Calculated properties

1. N_O defect in a-In-Ga-Zn-O with a cation ratio of In:Ga:Zn = 2:1:2, O site with Zn–O = 1.98 Å and In–O = 2.08, 2.09 Å before defect formation, EF = E_CBM, chemical potentials from ½N2 and ½O2: HISS (remark: a learned potential made the glass; not checked against measurements, and a related check on crystals missed; a single hole may be bound too weakly; one site in one model) formation energy at charge 0 4.57 eV
2. CH3O on the mixed aluminum/iridium-terminated IrAl (110) surface: rev-vdW-DF2 (remark: this method missed its lab check) reaction energy to form it from the gases CH4, H2O and H2 0.32 eV
3. Hf(NH2)(HI)I2 on the mixed hafnium/nitrogen-terminated HfN (100) surface: rev-vdW-DF2 (remark: this method missed its lab check; the program warned about an electronic state) formation energy referenced to solid Hf and gas-phase HI, NH3 and H2 -6.90 eV
4. MoO(N(CH3)2) adsorbed on the Mo (321) facet: r²SCAN+rVV10//rev-vdW-DF2 (remark: the same calculation in rev-vdW-DF2 missed its lab check) E_form (ref. Mo(s), CH4(g), NH3(g), H2O(g), H2(g)) -0.94 eV
5. Cl on O's site in amorphous In-Ga-Zn oxide (In:Ga:Zn = 1:3:6), at an O site originally bonded to In at 2.12 Å, Zn at 2.15 Å, In at 2.29 Å, In at 2.41 Å, Fermi level at the conduction band minimum, against ½Cl2 and ½O2: HSE06 (relaxed in HSE06) (remark: a learned potential made the glass; not checked against measurements; one site in one model; includes a lasting rearrangement of the glass) formation energy at charge +1 0.77 eV
6. amorphous In-Zn-O (In:Zn = 2:1) containing one interstitial O2 molecule, at a site beside a void where it rests at charge 0 as a triplet O2 molecule, with O bonded to Zn at 2.18 Å, In at 2.62 Å, and O bonded to In at 2.59 Å, Fermi level at the conduction band minimum, against O2 gas: DD-PBE0 (remark: a learned potential made the glass; not checked against measurements, and a related check on crystals missed; without dispersion; one site in one model) formation energy at charge 0 2.06 eV, formation energy at charge -2 0.60 eV
7. chain-C6 adsorbed on Al/Ni-terminated NiAl(110), chain-C6: a chain of bare carbon atoms: RPBE//rev-vdW-DF2 (remark: the same calculation in rev-vdW-DF2 missed its lab check) E_form using CH4 gas and H2 gas as references 13.25 eV
8. CH3C(N)NCO adsorbed on Cu(111): RPBE//rev-vdW-DF2 (remark: the same calculation in rev-vdW-DF2 missed its lab check) formation energy with CH4(g), NH3(g), H2O(g) and H2(g) as reference species 6.64 eV
9. Al(CH2CHCH2)I on the mixed aluminum/rhodium-terminated RhAl (110) surface: RPBE//rev-vdW-DF2 (remark: the same calculation in rev-vdW-DF2 missed its lab check) formation energy referenced to solid Al and gas-phase CH4, HI and H2 1.49 eV
10. CH3NC(CH2)N adsorbed on the (100) facet of RuAl with Al as the terminating layer: optB88-vdW//rev-vdW-DF2 (remark: the same calculation in rev-vdW-DF2 missed its lab check) reaction energy to form it from the gases CH4, NH3 and H2 1.70 eV
11. adsorbed Mo(NH)I3 on β-phase Mo2N(001) with a mixed Mo–N termination: rev-vdW-DF2 (remark: this method missed its lab check; the program warned about an electronic state; some starts fell apart, so it may be short-lived) formation energy referenced to solid Mo and gas-phase HI, NH3 and H2 -6.09 eV
12. CCHCHCHCHC on the (10-15) surface of ruthenium: rev-vdW-DF2 (remark: this method missed its lab check) E_form using CH4 gas and H2 gas as references 4.26 eV
13. N_O defect in a-In-Ga-Zn-O with a cation ratio of In:Ga:Zn = 2:3:1, O site with Ga–O = 1.87 Å and In–O = 2.12, 2.14 Å before defect formation, EF = E_CBM, chemical potentials from ½N2 and ½O2: HISS (remark: a learned potential made the glass; not checked against measurements, and a related check on crystals missed; a single hole may be bound too weakly; one site in one model) formation energy at charge 0 4.67 eV
14. cyclo[C(CH3)(NCH3)N(CH3)SiH] adsorbed on Co(0001): optB88-vdW//rev-vdW-DF2 (remark: the same calculation in rev-vdW-DF2 missed its lab check; some starts fell apart, so it may be short-lived) formation energy with CH4(g), NH3(g), SiH4(g) and H2(g) as reference species 2.96 eV
15. CH3C adsorbed on Al/Co-terminated CoAl(110): RPBE//rev-vdW-DF2 (remark: the same calculation in rev-vdW-DF2 missed its lab check) E_form using CH4 gas and H2 gas as references 1.81 eV
16. RhCl* on CN-precovered Rh(111), 2.0 CN nm⁻², in-plane cell area 1.01 nm²: optB88-vdW//rev-vdW-DF2 (remark: the same calculation in rev-vdW-DF2 missed its lab check on clean surfaces) formation energy (reference species: Rh(s), HCl(g), H2(g)) -1.12 eV, change in E_ads with respect to the pristine surface (positive = less strongly bound) -1.25 eV
17. CH2NCH adsorbed on Ni-terminated δ-Ni2Si(100) (axes b < a < c): r²SCAN+rVV10//rev-vdW-DF2 (remark: the same calculation in rev-vdW-DF2 missed its lab check) reaction energy to form it from the gases CH4, NH3 and H2 3.25 eV
18. one added water molecule (whole or as two hydroxyls) in amorphous In-Ga oxide (In:Ga = 3:1), at a site beside a void where it rests at charge 0 as two hydroxyls, with O bonded to Ga at 1.94 Å, In at 2.18 Å, and O bonded to In at 2.21 Å, In at 2.23 Å, Fermi level at the conduction band minimum, against water vapour: HSE06 (relaxed in HSE06) (remark: a learned potential made the glass; not checked against measurements, and a related check on crystals missed; without dispersion; one site in one model) formation energy at charge 0 -1.03 eV
19. Al(C2H5)3I adsorbed on Al/Sc-terminated Al3Sc(111): rev-vdW-DF2 (remark: this method missed its lab check) formation energy referenced to solid Al and gas-phase CH4, HI and H2 1.48 eV
20. one N atom replacing one O atom in amorphous In-Zn oxide (In:Zn atomic ratio 5:1), O site, host d(O–In) = 2.08, 2.13, 2.17, 2.27 Å, EF = E_CBM, μ = ½E(N2) and ½E(O2): HSE06 (relaxed in HSE06) (remark: a learned potential made the glass; not checked against measurements, and a related check on crystals missed; one site in one model) formation energy at charge +1 5.47 eV, formation energy at charge 0 5.05 eV, formation energy at charge -1 4.27 eV
21. interstitial O near the Si(001)/Si4O5N2 interface, 0.9 Å into the Si from interface 2, bonded to 2 Si at charge 0, Fermi level at the VBM of Si, against O2 molecules: HISS (remark: one site in one model; not checked against measurements) formation energy of the defect with charge q = 0 -4.62 eV
22. CH2 on the Si/Ti-terminated C54 TiSi2(131) surface (a < b < c setting): optB88-vdW//rev-vdW-DF2 (remark: the same calculation in rev-vdW-DF2 missed its lab check) E_form using CH4 gas and H2 gas as references 0.39 eV
23. one N atom replacing one O atom in amorphous In-Ga oxide (In:Ga atomic ratio 1:5), O site, host d(O–Ga) = 1.89, 1.93, 2.06, 2.28 Å, EF = E_CBM, μ = ½E(N2) and ½E(O2): r2SCAN meta-GGA (remark: a learned potential made the glass; not checked against measurements, and a related check on crystals missed; one site in one model) formation energy at charge -1 3.89 eV
24. fluorine interstitial (F_i) in a-In-Ga-Zn-O with In:Ga:Zn = 1:2:1, at a site where it rests at charge -1 as a fluoride ion, with F bonded to Ga at 1.81 Å, Fermi level at the conduction band minimum, against ½F2: HSE06 (relaxed in HSE06) (remark: a learned potential made the glass; not checked against measurements; one site in one model) formation energy at charge -1 -3.34 eV